DFT results

- hydroxyl-covered monoclinic HfO2(-111) with OH densities of 2.3 nm⁻² (terminal) and 2.3 nm⁻² (bridging), N atom (in C4H13N2OSn; bonded to 2 C and Sn, and to Hf of the surface) of the adsorbed product of the step O-Sn(NMe2)3* + H2O → O-Sn(NMe2)2(OH)* + HNMe2 (earlier: Sn(NMe2)4 binds at O-H and loses NMe2 as HNMe2), surface coverage 0.76 nm⁻²: r2SCAN on r2SCAN+rVV10 geometries (remark: the product may have lower forms) ground-state Bader charge of N -1.25 e, QTAIM charge of N in the presence of the core hole, including the hole's charge -1.19 e, adsorbate's uptake of Bader electrons in response to core ionisation (overstates the charge transfer) 0.23
- amorphous In-Zn oxide (In:Zn = 5:1), In atom (bonded to 5 O; to 6 O without the defect; 3.92 Å from the defect) at an O vacancy holding one H (charge -1; as H on metal; the missing O was bonded to 4 In; nearest metals In at 1.9 Å, In at 2.0 Å, In at 2.3 Å, In at 2.9 Å and Zn at 3.7 Å): LAK on r2SCAN geometries (remark: such values missed their lab check, which had only other elements; a learned potential made the glass; it may ionize in a larger cell; metals trap two of the electrons, and in HSE06 such forms are almost never as stable as charge +1) ¹¹⁵In NQCC (C_Q) -283 MHz
- m-ZrO2, Tc_Zr, charge -3, spin 1, about C1 symmetry, nucleus: Tc with 4 O at 1.98 to 2.13 Å and 2 Zr at 2.71 to 2.75 Å, part of the defect and with the most spin: DD-PBE0 on HSE06 geometries (remark: not checked against measurements; this charge is never the stable one; the ground state is unsure) ⁹⁹Tc quadrupole coupling χ = eQV_zz/h -26.6 MHz
- β-Ga2O3 (#12), N_O-Mg_Ga complex, charge +3, spin 1/2, on the O site with 3 Ga at a mean 1.91 Å and the Ga site with 6 O at a mean 2.00 Å, about C1 symmetry, nucleus: Ga with 4 O at 1.79 to 2.03 Å, 2.76 Å from the atom with the most spin: DFT-HSE06 (remark: the isotropic part lacks core polarization) isotropic hf interaction constant a of ⁶⁹Ga 42.6 MHz, dipolar hyperfine coupling T(⁶⁹Ga) (A∥ = A_iso + 2T) 5.56 MHz
- Cd-substituted cubic BN (F-43m) ([Cd] = 1.3×10²¹ cm⁻³, 1.56% of B sites), periodic dopants in charge state q = 0, undoped lattice parameters from r2SCAN, w/o SOC: HSE06 on r2SCAN geometries (remark: not checked against measurements; the valence band edge is ill-defined) theoretical average energy above Ev of the dopant-induced gap band in the majority-spin channel 0.35 eV, theoretical onset of the in-gap majority-spin impurity band (VBM set to zero) 0.22 eV, theoretical top of the majority-spin in-gap impurity band relative to the VBM 0.46 eV, majority-spin in-gap impurity band (IB) filling factor 100 %, Cd contribution to the majority-spin impurity band in the band gap 17 %, projection of the spin-up (majority) in-gap impurity band onto the atoms adjacent to Cd 38 %
- O vacancy with 2 H atoms added near the interface between SiO2 and GaN(1-100), at a depth of 0.7 Å in amorphous SiO2 from interface 1: DFT-r2SCAN (remark: one site in one model; one charge is only metastable; the passivant doesn't stay bonded at the defect; includes a wider rearrangement of the stack; the same calculation in HSE06 missed its lab check) thermodynamic charge transition level ε(+4/+2) referenced to the GaN valence band maximum -0.54 eV, thermodynamic charge transition level ε(+3/+2) referenced to the GaN valence band maximum -1.88 eV
- TaAl3 (#139), D0₂₂, uniaxial deformation normal to (100) with the transverse lattice clamped: DFT-r2SCAN lowest vibrational frequency of a small supercell strained 12% in tension (rigid translations removed, imaginary shown as negative) 1.70 THz, lowest vibrational frequency of a small supercell strained 15% in tension (rigid translations removed, imaginary shown as negative) 0.68 THz
- wurtzite GaN with In on 8.33% of the cation sites, (0001) film at +3% biaxial strain, one quasi-random Ga44In4N48 cell, uniform polarization reversal through the layered hexagonal structure: DFT-r2SCAN (remark: not checked against measurements) ferroelectric switching barrier 427.9 meV per formula unit, energy difference between the reversed and initial states at fixed dopant positions 0.0 meV per formula unit, spontaneous polarisation along c, taken as half the switched charge 120.2 μC cm⁻²
- bare Al(111), W atom (in C4O4W; bonded to 4 C, and to 4 Al of the surface) of the adsorbed product of the step W(CO)5* → W(CO)4* + CO* (earlier: W(CO)6 dissociates at its bond to CO), coverage 0.91 per nm²: r2SCAN ΔSCF on r2SCAN+rVV10 geometries (remark: its lab check passed, but had no case like this; its calibration, in a metal, may not carry over; the product may have lower forms; less sure for a transition metal in a compound) W 4f7/2 binding energy (referenced to the Fermi level, calibrated to one measured line) 31.14 eV
- clean InAs(110), etch step HCl(g) → Cl (on 1 In) + H (on 1 As) (HCl splitting its H-Cl bond, starting over In and As), computational cell spanning 1.57 nm² in the surface plane: r2SCAN+rVV10 (remark: so low a frequency is only rough) lower bound on the imaginary frequency of the transition state 66 cm⁻¹
- the aqueous equilibrium [Pt(C3H4N2)(H2O)3]²⁺ ⇌ [Pt(C3H4N2)(OH)(H2O)2]⁺ + H⁺, ligand, in any protonation state: imidazole: PBE0-D3(BJ)/SMD//B3LYP-D4 with no outer waters and a literature proton hydration energy (remark: the same calculation in ωB97M-V/SMD missed its lab check; the method's mean absolute error on like measurements is 4.1 log units) acidity constant pK_a at 25 °C -0.1
- amorphous indium gallium zinc oxide with an atomic ratio of In:Ga:Zn = 3:1:2, O atom (bonded to 1 In and 3 Zn; 3.91 Å from the defect) at an O vacancy (charge +2; the missing O was bonded to 2 In and 1 Zn; nearest metals Zn at 2.2 Å, In at 2.6 Å, In at 2.6 Å, Zn at 2.9 Å and In at 3.1 Å): DFT-r2SCAN (remark: such values missed their lab check; a learned potential made the glass) ¹⁷O quadrupole coupling constant (C_Q) 3.50 MHz, electric field gradient asymmetry parameter 0.83
- Na_Mo in a-Mo2C, unweighted average over sites: RPBE on r2SCAN geometries (remark: not checked against measurements; a learned potential made the glass) substitutional formation energy referenced to bulk Na and bulk Mo 2.56 eV
- the gas-phase ligand exchange SiH2ICH2CH3 + Zn(C2H5)2 → SiH2(CH2CH3)2 + Zn(C2H5)I: ωB97X-D3(BJ) reaction entropy change ΔS at 298 K and a pressure of 1 bar -18.2 J/(mol K), ΔZPVE from reactants to products 3.3 kJ mol⁻¹
- hydroxylated rutile SnO2(110), with 4.7 terminal OH and 4.7 bridging OH per nm², etch step *Sn + *OH + HCl(g) + H2O(g) → *Sn-Cl + H2O(g) + H2O(g) (HCl turning OH into H2O, with H2O as the proton's relay), computational cell spanning 1.29 nm² in the surface plane: rev-vdW-DF2//r2SCAN+rVV10 (remark: not checked against measurements; a barrierless path may exist; sensitive to the slab's thickness) saddle-point energy relative to the separated-reactant asymptote -0.41 eV, backward activation energy Ea,b (adsorbed products as reference) 0.80 eV, max(E_later − E_earlier) over all pairs of states on the reaction pathway, desorption included 0.86 eV
- clean (100) facet of the cubic polymorph of TaN (distorted structure), N atom (bonded to 2 C and Zr, and to Ta of the surface; N-C 1.47 to 1.48 Å, N-Zr 2.33 Å, N-surface Ta 2.33 Å; one of 2 alike) of intact adsorbed Zr(NEtMe)4, surface coverage 0.65 nm⁻²: PBEsol ΔSCF on r2SCAN+rVV10 geometries (remark: its lab check passed, but had no case like this; the thin slab distorts; the surface is metastable, as it has a lower form; the slab is probably too thin, so it may be 0.4 eV off; the hole is probably overscreened in this small cell) N 1s binding energy (referenced to the Fermi level, calibrated to one measured line) 399.12 eV, ΔBE(N 1s) vs. the substrate peak 0.48 eV
- amorphous-phase In2O3, O atom (bonded to 4 In at 2.14 to 2.27 Å), undefected host, quenched structure no. 6: DFT-r2SCAN (remark: such values missed their lab check; a learned potential made the glass) ¹⁷O quadrupole coupling constant (C_Q) -1.41 MHz, electric field gradient asymmetry parameter 0.53
- 4H-SiC (#186), Ag_Si, 4H phase, net charge -2, total spin 1/2, h site of the Si sublattice, approximate point group C1: DD-PBE0 on HSE06 geometries total spin population on the Ag atoms 0.20 electrons, total spin population on the C atoms 0.73 electrons, total spin population on the Si atoms 0.07 electrons
- vapor-phase conversion of Mo(C6H6)(CO)2 into MoH(C6H6)(CH3O)(CO)2 via CH3OH oxidative addition: PW6B95-D3(BJ)//ωB97X-D3(BJ) (remark: the same calculation in ωB97M-V missed its lab check on transition metals' reaction enthalpies; the path may end in a higher isomer of the product) ΔH_rxn at 298 K -53.7 kJ mol⁻¹
- sinoite (Si2N2O), C_N-C_N complex, charge -1, spin 1/2, about C1 symmetry, nucleus: N with 3 Si at 1.71 to 1.75 Å, 5.53 Å from the atom with the most spin: DFT-HSE06 l = 1 component of the spin population in the atom's PAW sphere 0.007 electrons
- amorphous indium gallium zinc oxide with an atomic ratio of In:Ga:Zn = 2:3:1, O atom (bonded to 3 Ga at 1.83 to 1.96 Å), undefected host, quenched structure no. 3: DFT-r2SCAN (remark: such values missed their lab check; a learned potential made the glass) ¹⁷O quadrupole coupling constant (C_Q) 4.16 MHz, electric field gradient asymmetry parameter 0.46
- AlN, V_Al-Mg_Al complex, charge -1, spin 3/2, about Cs symmetry, nucleus: Mg with 4 N at 2.00 to 2.03 Å, part of the defect, 2.02 Å from the atom with the most spin: r2SCAN on HSE06 geometries (remark: the sign means little, as η is near 1) ²⁵Mg nuclear quadrupole coupling constant -3.91 MHz
- (101) surface of α-cristobalite SiO2 with a single-silanol density of 4.9 nm⁻², V atom (in C3H8O2V; bonded to 2 O and H, and to O of the surface) of the adsorbed product of the step O-VO(OiPr)2* → O-VHO(OiPr)* + Me2C=O (earlier: VO(OiPr)3 binds at O-H and loses OiPr as iPrOH), surface coverage 0.61 nm⁻²: r2SCAN ΔSCF on r2SCAN+rVV10 geometries (remark: not checked against measurements; the product may have lower forms; less sure for a transition metal in a compound) initial-state part of the V 2p3/2 shift (relative to V bonded to 4 O in gaseous VO(OiPr)3) 0.76 eV
- diamond cubic Si (Fd-3m), S on Si's site next to Se on Si's site, charge +1, spin 1/2, about C3v symmetry, nucleus: Se with 3 Si at 2.41 Å, part of the defect, 4.19 Å from the atom with the most spin: DFT-HSE06 (remark: probably depends on the cell's size; sensitive to the k-mesh; the isotropic part lacks core polarization; in a test radical the isotropic part was over 25% off the all-electron value) smallest-magnitude principal Se-77 HFCC 520 MHz, principal value of A(⁷⁷Se) of intermediate magnitude 520 MHz, ⁷⁷Se A-tensor principal component of greatest magnitude 538 MHz